[PBE] orthorhombic ordered PbZr₀.₅Ti₀.₅O₃ in No. 38: directionally averaged hole effective mass (harmonic mean) = 0.573 m₀
[rigid-ion Morse (force field)] Sr2ZrTiO6 in P4/mcc, +2% biaxial strain in the (001) plane: energy difference ΔE with respect to the unstrained lattice = 9.433 meV atom⁻¹, average in-plane stress (σxx + σyy)/2 (tensile > 0) = 5.603 GPa
[r2SCAN+rVV10] orthorhombic Cr₂OSI₂ in No. 25, at 1 GPa: cell volume per atom = 22.5 Å³ per atom
[PBE+U] trigonal V₂K₂Sb₂O₇ in No. 164: cell volume per atom = 20.2 Å³ per atom
[BLYP] ZrTe2I2, sheet, on the lattice of ThTe2I2: valence band maximum below the vacuum level = 5.12 eV
[PBEsol] tetragonal ordered PbHf₀.₅Zr₀.₅O₃ in No. 123, on the lattice of Pb2HfTiO6: conduction-band effective mass = 0.25 m₀
[PET-OMat-S (machine-learned potential)] rhombohedral Cu₆Au in No. 166 (remark: without LO-TO splitting): ω_max(Γ) = 247 1/cm
[r2SCAN] cubic SnHfSr₂O₆ in No. 225: calculated minimum vertical band gap = 4.863 eV
[PET-OMAD-S+D3(BJ) (machine-learned potential)] trigonal ordered Hf₀.₅Zr₀.₅SSe in No. 164, -1% biaxial strain in the (0001) plane: energy difference ΔE with respect to the unstrained lattice = 1.701 meV atom⁻¹, average in-plane stress (σxx + σyy)/2 (tensile > 0) = -1.316 GPa
[PBE] Ba6SnSiO10 in I-42m: calculated minimum vertical band gap = 1.888 eV
[vdW-DF] rhombohedral TiHfC in No. 160: density of states within about 0.2 eV of the Fermi energy = 0.626 states/eV per atom, mean Fermi speed = 3.085 10⁵ m/s
[PBEsol] NaLuO2 in I41/amd, +1.5% biaxial strain in the (001) plane: calculated minimum vertical band gap = 3.635 eV